{"formula": "GaCo3Zr2", "sg": "P63/mmc", "case": "hafnium dissolved at low concentration", "xc": "r2SCAN", "solution energy of Hf [eV]": -0.56, "hafnium solution energy E_sol at saturation [eV]": 0.15, "volume change per Hf solute atom [Å3]": -1.2}
{"formula": "orthorhombic V2C", "case": "hafnium dissolved at low concentration", "xc": "r2SCAN", "solution energy of Hf [eV]": 0.52, "hafnium solution energy E_sol at saturation [eV]": 1.31, "volume change per Hf solute atom [Å3]": 7.7}